Computed values

## TiC (titanium monocarbide) (Fm-3m), Mn impurity, Δμi ≤ 0 and vacancy E_f ≥ 0 as the only bounds on the rich limits, no limits from other compounds
PBEsol on r²SCAN geometries results
remark: the same calculation in r2SCAN missed its lab check; this route is in doubt
Q (V_C mechanism, equilibrium, Ti-rich, from the most stable site): 4.29 eV
C-rich equilibrium activation enthalpy of diffusion via V_C, with its most stable site as the zero of energy: 6.30 eV

## hexagonal molybdenum disilicide, interstitial H atom
HSE06 + a hydrogenic model with r²SCAN's band mass results
remark: an unsure finite-size correction; this method missed its lab check
(0/+) defect level above the top of the valence band: 0.54 eV
(0/+) defect level below the bottom of the conduction band: 0.00 eV

## β-gallium(III) oxide (C2/m), defect pair of an O vacancy defect and an interstitial H atom, O site surrounded by 3 Ga atoms averaging 1.91 Å away, m_tot(q = +2) = 1 μB, m_tot(q = +1) = 0 μB, q = +1 not in its ground-state configuration
r²SCAN results
remark: one charge is never the lowest (negative U); the pair isn't bound at some charges; the host also self-traps holes; from an extrapolated curve; such barriers missed their lab check, and real ones can be far lower
ΔEb for hole capture, q = +1 (classical, from potential energy curves along the configuration coordinate): 0.00 eV

## MgO (Fm-3m), recoiling Mg atom, bonded to 6 O, 184-atom cell at 0 K, kicked along [-1 -0.15 0.14], 12° from pointing at a bonded neighbour, on a line that passes 0.4 Å from the O atom 2.0 Å ahead, one trajectory after a recoil of 81 eV
r²SCAN molecular dynamics results
E_pot(t = 386.69 fs) − E_pot(perfect crystal): 19.83 eV
E_pot(t = 577.93 fs) − E_pot(perfect crystal): 15.70 eV

## amorphous HfO2 film surface with an areal OH density of 6.7/nm², reaction O-H* + HfCp(NMe2)3 → O-Hf(C5H5)(NMe2)2* + HNMe2 (HfCp(NMe2)3 = (cyclopentadienyl)tris(dimethylamido)hafnium) at a full inhibitor layer of methanethiol (bound by MeSH + OH* → CH3S* + H2O; 3.3 per nm²), A = 1.19 nm² per cell
ωB97M-V//r²SCAN+rVV10 results
remark: not checked against measurements; one patch of a glass that a learned potential made
E(separated products) − E(separated reactants): -0.78 eV

## amorphous Ta2O5 with 4.7 OH per nm², reaction O-Hf(C5H5)(NMe2)2* + H2O → O-Hf(C5H5)(NMe2)(OH)* + HNMe2 (co-reactant's ligand exchange; following O-H* + HfCp(NMe2)3 → O-Hf(C5H5)(NMe2)2* + HNMe2; the grafted Hf is bonded to one O of the surface), 1.27 nm² cell
rev-vdW-DF2//r²SCAN+rVV10 results
remark: r2SCAN+rVV10 missed its lab check on barriers; a higher saddle may lie on the way; a lower path may exist; one patch of a glass that a learned potential made; the barrier may be largely the molecule's release from another site
activation energy with respect to the adsorbed reactant: 0.51 eV
ETS − E(separated reactants): -0.17 eV

## HfZrO4 (Pc), F on O's site next to N on O's site, an ordered alloy, in its lowest form at each charge
HSE06 results
remark: the supercell may bias an open shell's anisotropy; not checked against measurements
shift of the defect formation energy on -1.5% hydrostatic volume change, q = -1, Fermi level pinned at the valence band maximum: 105 meV
shift of the defect formation energy on +1.5% hydrostatic volume change, q = -1, Fermi level pinned at the valence band maximum: -92 meV
change in defect formation energy at -2% biaxial strain in the (001) plane for charge state -1, with the Fermi level at the VBM: 81 meV
change in defect formation energy at +2% biaxial strain in the (001) plane for charge state -1, with the Fermi level at the VBM: -64 meV
ΔEf (q = -1, EF = E_VBM) at -1% strain under uniaxial stress along [100]: -27 meV
ΔEf (q = -1, EF = E_VBM) at +1% strain under uniaxial stress along [100]: 30 meV

## the gas-phase dissociation PO2F → PO2 + F
PBE0-D3(BJ)//ωB97X-D3(BJ) results
remark: not checked against measurements
BDE(0 K): 5.00 eV

## gas-phase ligand exchange Ru(Me-amd)2(CO)2 + BH3 → RuH(Me-amd)(CO)2 + BH2N(C(CH3)(NCH3))(CH3), Me-amd: N,N'-dimethylacetamidinate
transition-state theory with Eckart tunneling on r²SCAN-D4//ωB97X-D3(BJ) results
remark: not checked against measurements; in ωB97M-V at 300 °C it's limited by collisions, so only an upper bound; overstated, as the saddle lies below the reactants; the pair may be trapped as a complex
log₁₀ of the rate coefficient in cm³ molecule⁻¹ s⁻¹ at 100 °C in the high-pressure limit: -9.2
log₁₀ of the rate coefficient in cm³ molecule⁻¹ s⁻¹ at 200 °C in the high-pressure limit: -9.2
log₁₀ of the rate coefficient in cm³ molecule⁻¹ s⁻¹ at 300 °C in the high-pressure limit: -9.4
log₁₀ of the rate coefficient in cm³ molecule⁻¹ s⁻¹ at 400 °C in the high-pressure limit: -9.9

## interstitial Cu in amorphous As2Se3, εF = Eg/2, referenced to the VBM
PBEsol on r²SCAN geometries results
remark: the same calculation in r2SCAN missed its lab check; a learned potential made the glass; no lower charge was tried; the guest binds to a flaw of the glass in some cells
lowest-energy charge state: -1 e

## the gas-phase protolysis TiCl4 + CH3OH → Ti(CH3O)Cl3 + HCl
transition-state theory with Eckart tunneling on PBE0-D3(BJ)//ωB97X-D3(BJ) results
remark: the same calculation in ωB97M-V missed its lab check on rates
log₁₀ of the rate coefficient in cm³ molecule⁻¹ s⁻¹ at 100 °C in the high-pressure limit: -15.6
log₁₀ of the rate coefficient in cm³ molecule⁻¹ s⁻¹ at 200 °C in the high-pressure limit: -15.2
log₁₀ of the rate coefficient in cm³ molecule⁻¹ s⁻¹ at 300 °C in the high-pressure limit: -14.9
log₁₀ of the rate coefficient in cm³ molecule⁻¹ s⁻¹ at 400 °C in the high-pressure limit: -14.6

## pair of neutral V atoms in vacuum, collision: head-on, energy: CM frame, electronic state: lowest found
scalar-relativistic MP2 results
remark: not checked against measurements
closest-approach distance at 100 eV: 0.871 Å
closest-approach distance at 300 eV: 0.688 Å
closest-approach distance at 1000 eV: 0.4999 Å
closest-approach distance at 3000 eV: 0.3345 Å

## anatase TiO2 with 1 Be for Ti and 1 interstitial Be in 16 formula units, lowest arrangement found, stress-free
LDA results
remark: the same calculation in r2SCAN+rVV10 missed its lab check; the rutile cell is partly reconstructed; the rutile cell can't hold a distortion that may lower it; these methods wrongly put other TiO2 phases below rutile
ΔE vs. rutile: 52.9 meV per formula unit

## the reaction CH3C(C)O* → CH2C(C)O* + H* on Mo(321)
r²SCAN+rVV10//rev-vdW-DF2 results
remark: the same calculation in rev-vdW-DF2 missed its lab check
ETS − EIS, with the adsorbed reactant as initial state: 0.61 eV

## β-silicon nitride, defect pair of N-site C and a N vacancy defect, +2 charge state, at the N site coordinated by 3 Si (1.73 Å) and the one coordinated by 3 Si (1.73–1.74 Å)
r²SCAN results
2-atom average of the N net atomic charge (Bader) at 3.6 Å from the defect center: -2.31 e
2-atom average of the N net atomic charge (Bader) at 3.7 Å from the defect center: -2.29 e
Bader partial charge q on one silicon atom lying 3.7 Å from the defect center: 2.96 e
4-atom average of the N net atomic charge (Bader) at 4.1 Å from the defect center: -2.30 e

## amorphous ternary oxide containing indium and zinc in a mole ratio of 1 to 3, In atom (neighbours O at 2.07, 2.11, 2.12, 2.17 and 2.17 Å; nearest metal Zn at 2.95 Å; 3.2 Å from the defect) at interstitial H (charge 0; as H on metal; nearest metals Zn at 1.9 Å, Zn at 2.2 Å, Zn at 2.7 Å, Zn at 2.7 Å and Zn at 2.9 Å)
r²SCAN results
remark: a learned potential made the glass; this method's Ga and In couplings were 30 to 70% too small in two measured radicals; the isotropic part lacks core polarization; this form is never the stable one in HSE06
isotropic hyperfine constant A_iso of ¹¹⁵In: -29.5 MHz
weakest principal hyperfine coupling to the indium-115 nucleus: -29.0 MHz
principal hyperfine parameter Aii of ¹¹⁵In (second largest in magnitude): -29.1 MHz
largest-magnitude eigenvalue of the In-115 hyperfine matrix: -30.4 MHz